Calculated properties

r2SCAN predicts that an O atom (bonded to 3 In at 2.00 to 2.10 Å) in amorphous In-Ga oxide (In:Ga = 2:1) (defect-free, quenched sample 2) (remark: such values missed their lab check; a learned potential made the glass) has a quadrupole coupling C_Q of ¹⁷O of 5.54 MHz and a field-gradient asymmetry η of 0.58.

PBEsol predicts that Hf₀.₅Zr₀.₅O₂:Sc (Pca2₁, 6.25% cation-site substitution, 1.56% of O sites vacant for charge balance) ((111) film with ε_xx = ε_yy = -2% in the film plane, one quasirandom Hf₁₅Zr₁₅Sc₂O₆₃ supercell, monodomain, index 1 for the long axis, index 3 for the polarization direction relative to fluorite) (remark: not checked against measurements) has a piezoelectric constant d33,f of a clamped film (along its normal) of -2.65 pm/V.

rev-vdW-DF2 predicts that Al(acac)(CH3)2 adsorbed on Mo(111) (acac: acetylacetonate) (remark: this method missed its lab check) has an adsorption energy (negative if bound) of -3.04 eV and a formation energy (against Al(s), CH4(g), H2O(g) and H2(g)) of 1.63 eV.

r2SCAN+rVV10 predicts that CO adsorbed on a free monolayer of WS2 (coverage 0.72 per nm², intact) has a deformation energy of the surface of 0.00 eV, a deformation energy of the adsorbate of 0.00 eV, an interaction energy of the deformed adsorbate and surface of -0.10 eV, a nonlocal dispersion term of the adsorption energy of -0.08 eV, a zero-point energy change on adsorption of 0.01 eV and a highest harmonic wavenumber of the adsorbate of 2186 cm-1.

PBEsol ΔSCF on r2SCAN+rVV10 geometries gives a C atom (in C8H14HfNO; bonded to 3 H and N; one of 2 alike) of the adsorbed product of the step O-Hf(C5H5)(NMe2)2* + MeOH → O-Hf(C5H5)(NMe2)(OMe)* + HNMe2 (earlier: HfCp(NMe2)3 binds at O-H and loses NMe2 as HNMe2) on (101) face of alpha-cristobalite SiO₂ carrying 4.9 hydroxyls per square nanometre as single silanols (θ = 0.61 nm⁻²) (remark: its lab check passed, but had no case like this; the product may have lower forms) a core-level C 1s binding energy (from the vacuum level of the adsorbate-free surface, calibrated to one measured line) of 290.84 eV.

ωB97X-D3(BJ) gives gaseous Sb(NH2)⁻ (doublet, anion of: amidoantimony) a harmonic wavenumber (mode 1 of 6 in ascending order) of 477 cm-1, a harmonic wavenumber (mode 2 of 6 in ascending order) of 582 cm-1, a harmonic wavenumber (mode 3 of 6 in ascending order) of 809 cm-1, a harmonic wavenumber (mode 4 of 6 in ascending order) of 1558 cm-1, a harmonic wavenumber (mode 5 of 6 in ascending order) of 3540 cm-1 and a harmonic wavenumber (mode 6 of 6 in ascending order) of 3633 cm-1.

rev-vdW-DF2 predicts that the sublimation 1/2 Cu2(C10H17N2)2(s) → CuC10H17N2(g) (C10H17N2 has SMILES CC1(C)CC2CC(C)(C)[N-]C2=N1) (4-formula-unit primitive cell of the Pbca molecular solid) (remark: this method missed its lab check on differences between like compounds; probably too high, as the crystal has no thermal expansion or disorder) has a sublimation entropy at 298 K and 1 bar of 234 J/(mol K).

rev-vdW-DF2 predicts that an ordered monolayer of the carboxylic acid C19H38O2 (R-COOH → RCOO* + ½ H2, R = octadecyl) on clean Ta(110) (surface density 4.35 molecules per nm², 1 in each cell) (remark: this kind of calculation missed its lab check; such changes were mostly too negative; a carboxylate has bent over, and binds through its carbon too) has a change in work function on coating of -1.60 eV.

r2SCAN gives monoclinic ZrO₂, space group P21/c, doped with aluminum (6.25% of cation sites) and containing 1.56% compensating oxygen vacancies (polar-phase (001) in-plane lattice, ε_∥ = +1%, this phase in its lowest-energy epitaxial orientation, single quasirandom Zr₃₀Al₂O₆₃ supercell) (remark: not checked against measurements) a mean static permittivity (at fixed strain) of 19.1, a static permittivity normal to the film (at fixed strain, with its long axis in the film's plane and its twofold axis in the film's plane) of 22.0, a mean optical permittivity of 4.72, a lowest principal static permittivity (at fixed strain) of 16.1, a middle principal static permittivity (at fixed strain) of 19.1 and a highest principal static permittivity (at fixed strain) of 22.2.

r2SCAN gives C on Al's site next to a vacancy of O in α-Al2O3 in R-3c (charge +1, atom: C with 2 O at 1.34 to 1.35 Å, part of the defect) a Bader charge of C (ground state) of 1.12 e.

dielectric-dependent range-separated hybrid r2SCAN predicts that Se_W in free-standing monolayer 2H-WSe₂ under 2% biaxial tensile strain has a most stable charge with Fermi level in mid gap of 0.00 e, a highest stable charge of 1 e and a lowest stable charge of -1 e.

ωB97M-V//ωB97X-D3(BJ) predicts that gaseous GaMe2(NH3) (name: amminedimethylgallium) (remark: not checked against measurements) has a vertical ionization energy of 5.97 eV, an adiabatic ionization energy of 4.87 eV, a vertical electron affinity of 0.04 eV, an adiabatic electron affinity (the anion is in loosely held pieces) of 0.67 eV and an anion vertical detachment energy (the anion is in loosely held pieces) of 1.49 eV.

HISS + transition-state theory with r2SCAN prefactors gives O vacancy in low-density a-InGaZnO₄ (density 5.24 g/cm³) (model 5 (168 atoms/cell)) (remark: a learned potential made the glass; not checked against measurements; the highest saddle's energy is only estimated; corrected for the glass's own relaxation) a log10 of the defect's diffusivity in cm²/s (at 100 °C, Fermi level at the conduction band minimum, with trapping at charge 0) of -33.8, a log10 of the defect's diffusivity in cm²/s (at 200 °C, Fermi level at the conduction band minimum, with trapping at charge 0) of -26.6, a log10 of the defect's diffusivity in cm²/s (at 300 °C, Fermi level at the conduction band minimum, with trapping at charge 0) of -22.0 and a log10 of the defect's diffusivity in cm²/s (at 400 °C, Fermi level at the conduction band minimum, with trapping at charge 0) of -18.7.

RPBE//rev-vdW-DF2 gives the reaction Ru(tmm)* + O* → Ru(CH2C(CH)CH2)* + OH* on Ru(10-15) (tmm: trimethylenemethane) an activation barrier from the separately adsorbed reactants of 1.99 eV.

HSE06 predicts that interstitial H in amorphous In-Zn-O with an In/Zn atomic ratio of 1/5 (averaged over sites) (remark: a learned potential made the glass; not checked against measurements; leaves out levels buried in the valence band, so may be too shallow; some of its traps are shallow in r2SCAN, and may ionise in a larger cell) has a filled Kohn-Sham defect level relative to the conduction band minimum (charge -1, as a hydroxyl beside two trapped electrons) of -0.55 eV.

optB88-vdW//rev-vdW-DF2 gives the reaction CO2* → CO* + O* on Si-terminated PtSi(011) (axes b < a < c) (remark: not checked against measurements; the surface itself rearranges) a reaction energy (each species adsorbed separately) of 0.11 eV.

harmonic transition-state theory on rev-vdW-DF2 gives the surface reaction cyclo[CH(SiH₂)CHCHCHCH]* → cyclo[CH(SiH)CHCHCHCH]* + H* on a δ-Ni₂Si(100) surface terminated by Ni (axes chosen so that b < a < c) (remark: this method missed its lab check on barriers) a log10 of the forward rate constant in s⁻¹ (200 °C) of 11.2, a log10 of the forward rate constant in s⁻¹ (300 °C) of 11.6, a log10 of the forward rate constant in s⁻¹ (400 °C) of 11.9 and a log10 of the backward rate constant in s⁻¹ (300 °C, per site at unit coverages) of 11.9.

r2SCAN-D4//ωB97X-D3(BJ) predicts that H + NbF₅ → HF + NbF₄ (abstraction, gas phase) (remark: the same calculation in ωB97M-V missed its lab check on activation energies) has an activation enthalpy at 298 K (from separated reactants, doublet path) of 38.4 kJ/mol.

HSE06 predicts that the Hᵢ-Hᵢ associate in baddeleyite (zirconium dioxide) (charge -1, spin 1/2, about C1 symmetry, nucleus: Zr with 7 O at 2.04 to 2.31 Å, 4.01 Å from the atom with the most spin) (remark: not checked against measurements; this charge is never the stable one) has a quadrupole coupling eQVzz/h of ⁹¹Zr of -27.2 MHz and a field-gradient asymmetry η of 0.44.

DD-r2SCAN predicts that Ge on Si's site next to a vacancy of N in β-Si3N4 in P63/m (on the N site with 3 Si neighbours at a mean 1.74 Å, net spin 1 μB at charge -2 and 0 μB at charge -3, in a metastable form at charge -2) (remark: it has rearranged away from the named sites; such values missed their lab check) has a relaxation energy (charge -2, from the geometry of charge -3) of 1.09 eV, a Huang Rhys factor (charge -2, from the geometry of charge -3) of 28, an effective phonon energy (charge -2, along the -2/-3 configuration coordinate) of 33 meV, a relaxation energy (charge -3, from the geometry of charge -2) of 1.15 eV, a Huang Rhys factor (charge -3, from the geometry of charge -2) of 29 and an effective phonon energy (charge -3, along the -2/-3 configuration coordinate) of 34 meV.

ωB97M-V/C-PCM//B3LYP-D4 predicts that the aqueous cleavage of the Ge-Sn bond of GeH3-SnH3 (a cluster model of GeSn) by HF (3 further explicit waters, etchant at 1 mol/L, direct path with no adduct) (remark: this method missed its lab check) has a Gibbs energy of the reactant complex relative to the separated reactants (25 °C) of 44.0 kJ/mol, a Gibbs energy of the first transition state relative to the separated reactants (Ge-F forms, Ge-Sn breaks and 2 H transfers, 25 °C) of 154.3 kJ/mol, a Gibbs energy of the intermediate relative to the separated reactants (with the bond broken and a new group on the center, 25 °C) of 147.4 kJ/mol, a Gibbs energy of the second transition state relative to the separated reactants (2 H transfers, 25 °C) of 149.1 kJ/mol and a Gibbs energy of the product complex relative to the separated reactants (25 °C) of 53.5 kJ/mol.

rev-vdW-DF2//r2SCAN+rVV10 gives the etch step (*Ge)2(*SiH)SiH + H2O2(g) → (*Ge)2SiH(OH) + *SiH(OH) (H2O2 breaking the Si-Si dimer bond; Ge in place of two of the site's Si neighbours) on Si(100)-(2×1) passivated with one H per dimer atom (two per dimer) (1.18 nm² slab cell) (remark: r2SCAN+rVV10 missed its lab check on barriers; a higher saddle may lie on the way; a lower path may exist; its electronic state is in doubt; other bonds change too; the etchant has already bound at the start; the saddle covers only part of the step; the saddle may be that of another motion) a reverse barrier of 5.24 eV.

ωB97X-D3(BJ) gives gaseous SiH3(SiMe3) (name: (trimethylsilyl)silane) a zero-point energy of 3.716 eV.

HSE06 predicts that an O vacancy near an interface of the HfO₂/SiO₂/Si(001) stack (in the a-HfO₂ film, 4.5 Å past its first interface with SiO₂ (interface 2 of the stack), site's bonded neighbours: 3 Hf) (remark: one site in one model; a metastable level; the glass itself may hold the carrier; a nearby site is lower; a lower state of another sort isn't counted; not converged with the cell's size; this method missed its lab check) has a transition level above valence band of Si (+1/0) of 1.10 eV, a transition level below conduction band of Si (+1/0) of 0.03 eV, a transition level above valence band of amorphous SiO2 (+1/0) of 4.60 eV, a transition level below conduction band of amorphous SiO2 (+1/0) of 2.87 eV, a transition level above valence band of amorphous HfO2 (+1/0) of 4.28 eV and a transition level below conduction band of amorphous HfO2 (+1/0) of 1.27 eV.

rev-vdW-DF2//r2SCAN+rVV10 gives the reaction SnCl4 → SnCl3* + Cl* on Ge(100)-(2×1) with two H per dimer, one on each dimer atom (in-plane cell area 1.28 nm²) (remark: not checked against measurements) a reaction energy (from the separated reactants to the adsorbed products) of -0.80 eV.

PBEsol gives ZrO₂:Zn (Pca2₁, 3.12% cation-site substitution, 1.56% of O sites vacant for charge balance) (no applied stress, Zr₃₁ZnO₆₃ quasirandom supercell (one configuration), homogeneous reversal via polar-spacer layer interchange) (remark: the same calculation in r2SCAN+rVV10 missed its lab check; real films switch at far lower fields) an intrinsic coercive field from the path's steepest slope (forward) of 8.5 MV/cm and an intrinsic coercive field from the path's steepest slope (backward) of 6.3 MV/cm.

r2SCAN gives N on O's site in amorphous In-Zn oxide (In:Zn = 5:1) (at an O site originally bonded to In at 2.09 Å, In at 2.14 Å, In at 2.19 Å, Fermi level at the conduction band minimum, against ½N2 and ½O2) (remark: a learned potential made the glass; not checked against measurements, and a related check on crystals missed; a single hole may be bound too weakly; one site in one model) a formation energy (charge 0) of 4.76 eV.

r2SCAN+rVV10 gives a gain peak (mostly the wag of CH2 bonded to C and S) in the infrared difference spectrum (after less before, reacting groups only, field normal to the surface, 20 cm-1 line width) of the step EtSH → SEt* + H* (EtSH dissociates at a bond to H) on clean Cu(111) (0.9 nm² per periodic cell) (remark: such values missed their lab check in r2SCAN+rVV10; the product may have lower forms) a harmonic wavenumber of 1247 cm-1.

ωB97M-V//ωB97X-D3(BJ) predicts that gaseous AsI2⁺ (cation of: arsenic diiodide) has a ground-state spin multiplicity of 1.

transition-state theory on HSE06-D3(BJ)//r2SCAN+rVV10 gives HfI4 adsorbed on a full inhibitor layer of trimethoxy(propyl)silane (bound by Si(nPr)(OMe)3 + H* → SiC5H13O2* + CH4O; 2.5 per nm²), less one molecule per cell, on amorphous HfO₂ with 6.7 OH/nm² (surface cell area 1.19 nm², p = 10 Pa) (remark: not checked against measurements; one patch of a glass that a learned potential made; with estimated vibrations) a log10 of the equilibrium fractional coverage by the intact molecule, ignoring reactions (250 °C) of 0.0.

HISS gives Si₂N₂O/Si(001) interface with a nearby nitrogen vacancy (2.6 Å into a-Si₂N₂O from interface 2, 3 Si neighbors, E_F = E_VBM(Si), N₂ molecule reference) (remark: one site in one model; the defect moves or rebonds away from this site; a lower state of another sort isn't counted; not checked against measurements) a formation energy (charge 0) of 3.83 eV and a formation energy (charge -1) of 5.66 eV.

LDA predicts that a stack of MoS2, WS2 and WS2 (bottom to top) in AbA BaB CbC stacking (stacking order: bottom → top, anions: uppercase, in-plane lattices: strained to match) (remark: not checked against measurements; the LDA lacks long-range dispersion) has an interlayer binding energy (per interface) of 12.44 meV/Å².